| Crystal | Symmetry | System | Theory | Remark | Result |
|---|---|---|---|---|---|
| H-terminated diamond(100)-(2×1) with one H per dimer atom | - | etch step (*C)2(*CH)CH + Br(g) → (*C)2(*CH)C• + HBr(g) (Br• taking H), 1.01 nm² surface cell | r²SCAN+rVV10 | without the halogen atom's spin-orbit coupling | zero-point energy correction to the reaction energy, from separated reactants to separated products -0.18 eV |
| fully strained Si0.5Ge0.5 epilayer on (001)-oriented silicon | - | Ge atom (bonded to 2 Si at 2.38 to 2.40 Å and 2 Ge at 2.42 to 2.45 Å; 3.8 Å from the defect's centre; 2.1 Å into the Si0.5Ge0.5 from the interface) at a Ge vacancy (charge -1; spin moment 1 μB; 4.9 Å into the Si0.5Ge0.5 from the interface) in a stack | PBEsol ΔSCF on HSE06 geometries | atoms' shifts narrowly missed their lab check; one small model of the interface | Ge 2p ΔBE, initial-state part (with defect minus without, same atom) -0.19 eV; final-state contribution to the Ge 2p core-level shift relative to the same atom without the defect -0.07 eV |
| F at the fcc Ir Σ5 (210)[001] symmetric tilt GB | - | Ir substitutional site, 1.0 Å off the boundary plane, 1 solute/0.83 nm² | r²SCAN | this method missed its lab check; the solute relaxes over 1 Å off that site | E_seg relative to a substitutional site in bulk Ir (negative if bound) -1.35 eV |
| α-quartz SiO2 | P3221 | Cd on Si's site, charge +1, spin 3/2, about C1 symmetry | PBEsol on HSE06 geometries | a lower, rearranged state exists | sum of Cd atomic spin populations 0.01 electrons; sum of O atomic spin populations 2.99 electrons; sum of Si atomic spin populations 0.00 electrons |
| reaction Ti(N(CH3)2)3(Cp)* → Ti(N(CH3)2)3* + (Cp)* on Si-terminated C54-TiSi2(111) precovered with 8.8 Si per nm² | - | surface cell area 1.82 nm² | r²SCAN+rVV10//rev-vdW-DF2 | the same calculation in rev-vdW-DF2 missed its lab check on clean surfaces' barriers; the search may have missed a lower arrangement of the layer | ETS − EIS, with the adsorbed reactant as initial state 1.56 eV; transition-state energy relative to the gas-phase reactant -0.06 eV; coverage-induced shift of the transition-state energy from its clean-surface value, both relative to the gas phase 0.02 eV |
| the gas-phase dissociative ionization e⁻ + LaCl3(thf) → LaCl2(thf)⁺ + Cl + 2 e⁻ | - | thf: tetrahydrofuran | ωB97M-V//ωB97X-D3(BJ) | not checked against measurements | Eth (thermochemical, 0 K) 10.51 eV |
| reaction Al(CH3)3* → Al(CH3)2* + CH3* on Al/Ni-terminated NiAl(110) precovered with 3.2 CH2CHCH2 per nm² | - | surface cell area 0.94 nm² | rev-vdW-DF2 | this method puts whole depositions too far uphill | ΔEr (each adsorbed species calculated separately) -0.22 eV |
| gas-phase ligand exchange MoO2(acac)2 + SiH(CH3)3 → MoH(O)2(acac) + Si(CH3)3(OC(CH3)(CHC(CH3)(O))) | - | acac: acetylacetonate | transition-state theory with Eckart tunneling on PW6B95-D3(BJ)//ωB97X-D3(BJ) | not checked against measurements; part of the path wasn't followed, so the barrier may be higher | log10(k∞/cm³ molecule⁻¹ s⁻¹) at 100 °C -33.6; log10(k∞/cm³ molecule⁻¹ s⁻¹) at 200 °C -29.8; log10(k∞/cm³ molecule⁻¹ s⁻¹) at 300 °C -27.4; log10(k∞/cm³ molecule⁻¹ s⁻¹) at 400 °C -25.6 |
| interstitial O near the interface of amorphous Al2O3 on amorphous In3GaZn2O8 | - | 2.6 Å into the amorphous In3GaZn2O8 from interface 2, bonded to 1 O + 1 Zn at charge +1, bonded to 1 Ga + 1 In + 1 Zn at charge -2 | HSE | one site in one model; the glass itself may hold the carrier; not converged with the cell's size; this method missed its lab check | E(+1/0) − EV, with EV of amorphous In3GaZn2O8 0.94 eV; separation between the amorphous In3GaZn2O8 conduction-band edge and the +1/0 trap level, EC − Et 1.32 eV; E(+1/0) − EV, with EV of amorphous Al2O3 1.43 eV; separation between the amorphous Al2O3 conduction-band edge and the +1/0 trap level, EC − Et 4.00 eV |
| antipolar Pbca HfO2 (210) slab in vacuum (8 cation layers) | - | indexed in a 10.0 × 5.2 × 5.0 Å basis, double-sided H2O adsorption, 6 per side per 73 Å² cell | r²SCAN+rVV10 | not checked against measurements; sensitive to the arrangement of H; the k-mesh can miss a band edge | χ (bulk CBM, two-surface average) 1.46 eV |
| Al(OH)F(H2O)–NHAl(OH)2(H2O) + H2O (aqueous Al–N cleavage, AlN cluster model) | - | hydrolysis in pure H₂O, 3 explicit waters in addition to the reactants | ωB97M-V/C-PCM//B3LYP-D4 | this method missed its lab check; the change with temperature is unreliable; the metal has fewer neighbors than in many solids, so may react far more easily than its film; the metal may hold too few waters; ωB97M-V's barriers on metals are below measured ones; forms with a further bridge, which can be much lower, were left out | log₁₀(k_TST/s⁻¹) per bond (pure H₂O, 80 °C) 5.4; log₁₀(k_TST/s⁻¹) per bond (pure H₂O, 160 °C) 6.6 |
| a-SiO2 with OH:Si = 1:6 (Si36O75H6 cell) | - | reaction Si-OH + H2S → Si-SH + H2O of one molecule with one Si-OH bond, one representative site: d(Si–O) = 1.61 Å, ∠Si–O–H = 120°, attacked Si neighbors 4 O, leaving O neighbors 1 H + 1 Si | r²SCAN on r²SCAN+rVV10 geometries | not checked against measurements; the glass is a bond-switching model | ΔE(free molecule + empty glass → pre-reaction complex) -0.18 eV |
| tetragonal niobium trialuminide (NbAl3) | I4/mmm, tetragonal | D0₂₂-type, tensile strain along [001] with all other stress components relaxed | RPBE | - | true axial stress σt under 1% tensile strain 2.44 GPa; true axial stress σt under 2.5% tensile strain 5.91 GPa; true axial stress σt under 5% tensile strain 11.2 GPa; true axial stress σt under 7.5% tensile strain 15.7 GPa; true axial stress σt under 10% tensile strain 19.5 GPa; true axial stress σt under 12.5% tensile strain 22.6 GPa |
| gallium mononitride (GaN) | - | point defect Ru_i, charge +1, spin 1/2, about Cs symmetry, nucleus: Ga with 4 N at 1.94 to 1.95 Å, 4.12 Å from the atom with the most spin, mean of 2 alike | r²SCAN on HSE06 geometries | this charge is never the stable one; the isotropic part lacks core polarization; in a test radical the isotropic part was over 25% off the all-electron value | ⁶⁹Ga isotropic hyperfine coupling 30.5 MHz; dipolar hyperfine coupling T(⁶⁹Ga) (A∥ = A_iso + 2T) 0.73 MHz |
| Si2N2O | Cmc21 | Co on Si's site, net spin 6 μB at charge +1 and 5 μB at charge 0 | HSE | - | generalised configuration coordinate offset ΔQ between the +1 and 0 charge states 1.54 amu^½ Å; maximum atomic displacement between charge states +1 and 0 0.16 Å |
| one Ir atom on free-standing monolayer h-BN with a four-atom hole (one N and its three neighbours) whose 6 rim atoms each carry one H | - | - | r²SCAN+rVV10 | this method missed its lab check | saddle-point energy for passing through, measured from the free-atom limit -0.80 eV; transition-state energy of through-layer migration, adatom on the pristine layer as reference 0.27 eV |
| gallium monophosphide (GaP) | - | point defect Re_Ga, net magnetization 0 μB (q = 0), 1 μB (q = -1) | r²SCAN | such values missed their lab check | luminescence band width at 0 K for capture of an electron by the defect with charge 0 0.13 eV; emission linewidth at 0 K for hole capture by the -1 charge state 0.14 eV |
| cubic columbium carbide (NbC) | Fm-3m, cubic | vacancy-assisted Mg migration, substituting for Nb, as a complex with a vacant Nb site | RPBE on r²SCAN geometries | the same calculation in r2SCAN missed its lab check; the ideal crystal is unstable in this method | activation energy for diffusion with a frozen-in vacancy concentration 4.92 eV |
| θ-Al2O3 | C2/m | Mg on Al's site next to interstitial H, charge -1, spin 1/2, on the Al site with 6 O at a mean 1.93 Å, about C1 symmetry, nucleus: O with 3 Al at 1.77 to 1.87 Å, 2.26 Å from the atom with the most spin | DD-PBE0 on HSE06 geometries | this charge is never the stable one | Fermi contact hyperfine coupling a_iso of ¹⁷O -33.8 MHz; ¹⁷O anisotropic hfi parameter (A∥ − a)/2 -5.54 MHz; ¹⁷O quadrupole coupling constant 3.07 MHz; spin density integrated over the atom's Voronoi cell 0.031 electrons |
| ordered Hf0.5Zr0.5O2 | Pc, monoclinic | F_O-Ti_Hf complex, polar orthorhombic phase, Hf and Zr in alternate (001) planes, charge -1, spin 1, on the O site with 2 Hf and 1 Zr at a mean 2.11 Å, about C1 symmetry, nucleus: Ti with 6 O at 2.16 to 2.40 Å and 1 F at 2.19 Å, part of the defect and with the most spin | r²SCAN on HSE06 geometries | transition-metal guests' couplings missed their lab check; much of the isotropic part may be the PAW potential's error; the orbital term is left out, and may be large; in a test radical the isotropic part was over 25% off the all-electron value | A_iso(⁴⁷Ti) 21.1 MHz |
| hydrogen interstitial (H_i) in a-In-Sn-Zn-O with In:Sn:Zn = 3:1:2 | - | q = +1, O–H group with O–Zn = 2.07, 2.08 Å, O–In = 2.17 Å, H···O = 1.74 Å to the next O | r²SCAN | a learned potential made the glass; this method's wavenumbers just missed their lab check | O-H stretching frequency in the harmonic approximation 3270 cm-1; R_O-H 0.988 Å; Bader atomic charge of H 0.60 e |
| a rearranged form of hydroxylated tetragonal SrTiO3(001), SrO-ended, with OH that bridge two Sr and lattice OH, after replacing 6.6 OH per nm² by F | - | 1.21 nm² cell | r²SCAN+rVV10 | - | number of broken back bonds per cell 0 |
| tetragonal polymorph of Hf0.5Zr0.5O2 (P42/nmc) with 12.5% of its cation sites taken by Y and 6.25% by Mo | - | zero external stress, random alloy modelled by one Hf13Zr13Y4Mo2O64 SQS | r²SCAN | the same calculation in r2SCAN+rVV10 missed its lab check; the tetragonal cell is distorted, and is tetragonal only on average | one third of the trace of the static dielectric tensor at fixed strain 35.1; smallest principal component of the clamped static dielectric tensor 23.2; intermediate principal component of the static permittivity tensor (clamped) 39.0; largest principal static dielectric constant at fixed strain 42.9 |
| unsupported (01-11) film of hexagonal (P-3m1) La2O3, 6 cation layers thick | - | Miller indices referred to a 3.9 × 3.9 × 6.1 Å cell, 2×1 surface cell, 3 HF adsorbed per 55 Å² cell on each surface | PBEsol on r²SCAN+rVV10 geometries | not checked against measurements | surface energy σ (mean of both faces, relative to the crystal and free HF at 0 K) -0.94 J/m^2; film energy relative to the bulk hexagonal (P-3m1) phase and free HF molecules at 0 K -267.7 meV per cation; [E(slab + n HF) − E(bare slab) − n E(HF)]/n -1.891 eV |
| trigonal tantalum heminitride (Ta2N) | P-3m1, trigonal | free-standing 0.44 nm thick (10-10) film, 5-layer slab, Ta-terminated on both sides, outermost Ta–Ta interlayer spacing 0.89 Å before relaxation | r²SCAN | - | relaxed interlayer distance between layers 1 and 2 from the top 0.588 Å; relaxed interlayer distance between layers 2 and 3 from the top 0.953 Å; relaxed interlayer distance between layers 3 and 4 from the top 0.953 Å |
| the reaction cyclo[C(CH3)(NCH3)N(CH3)SiH]* → SiHN(C(CH3)(NCH3))(CH3)* on Ni(111) | - | - | harmonic transition-state theory on rev-vdW-DF2 | this method missed its lab check on barriers | base-10 logarithm of the forward reaction rate constant in s⁻¹ at 200 °C 9.5; base-10 logarithm of the forward reaction rate constant in s⁻¹ at 300 °C 10.0; base-10 logarithm of the forward reaction rate constant in s⁻¹ at 400 °C 10.3; log10 of the reverse rate coefficient in s⁻¹ at 300 °C 3.9 |
| F on O's site in amorphous In-Zn oxide (In:Zn = 1:5) | - | at an O site originally bonded to Zn at 1.95 Å, Zn at 1.96 Å, Zn at 1.96 Å, Zn at 2.01 Å | HSE06 (relaxed in HSE06) | a learned potential made the glass; not checked against measurements; one site in one model | Fermi level, counted upwards from the conduction band minimum, at which the ion takes two electrons and parts into a neutral O vacancy and a distant ion (charge +1) 0.58 eV |
| Si0.5Ge0.5(100)-(2×1):H with one H per dimer atom | - | Mg atom (in C5H5Mg; bonded to 5 C, and to Si of the surface) of the adsorbed product of the step Si-H* + MgCp2 → Si-Mg(C5H5)* + CpH, 0.82 nm⁻² coverage | r²SCAN+rVV10 | one random arrangement of the alloy; the product may have lower forms | Mg–C bond length 2.30 Å; Mg(adsorbate)-Si(surface) bond distance 2.55 Å; height along the surface normal, measured from the adsorbate-free slab's topmost heavy atom 2.4 Å |
| adsorbate-free Ru(0001) surface | - | ordered monolayer of the carboxylic acid C12H22O2 (R-COOH → RCOO* + ½ H2, R = undec-10-enyl) | rev-vdW-DF2 | not checked against measurements; a small difference, which magnifies errors | grafting energy per additional molecule between grafting densities of 3.97 and 4.54 nm⁻² (negative = favourable) -2.5 eV; grafting energy per additional molecule between grafting densities of 4.54 and 5.29 nm⁻² (negative = favourable) -1.6 eV |
| cubic zirconium(III) nitride (ZrN) | Fm-3m, cubic | fully relaxed (001)[100] shear deformation | r²SCAN | - | separation of the zirconium–nitrogen neighbours most extended by the load when sheared to 0% strain 2.293 Å; separation of the zirconium–nitrogen neighbours most extended by the load when sheared to 1.4% strain 2.293 Å; separation of the zirconium–nitrogen neighbours most extended by the load when sheared to 3.5% strain 2.294 Å; separation of the zirconium–nitrogen neighbours most extended by the load when sheared to 7% strain 2.300 Å; separation of the zirconium–nitrogen neighbours most extended by the load when sheared to 10.5% strain 2.311 Å; separation of the zirconium–nitrogen neighbours most extended by the load when sheared to 14% strain 2.327 Å |
| elemental silicon (Si) | - | Bi_Si-C_Si complex, charge 0, spin 1/2, about C3v symmetry, nucleus: Si with 4 Si at 2.35 to 2.36 Å, 3.45 Å from the atom with the most spin, mean of 3 alike | PBEsol on HSE06 geometries | - | spin density integrated over the atom's Voronoi cell 0.013 electrons |
| aqueous conversion of [Mo(C2H3O2)(OH)3(H2O)2] (distorted octahedral, triplet, ligand bound by 1 carboxyl O) to [MoO(C2H3O2)(OH)(H2O)3] (octahedral, singlet, ligand bound by 1 carboxyl O) | - | balanced by liquid water; ligand, in any protonation state: acetate | PBE0-D3(BJ)/SMD//B3LYP-D4 with no outer waters | not checked against measurements | change in standard Gibbs free energy at 25 °C 36.2 kJ mol⁻¹ |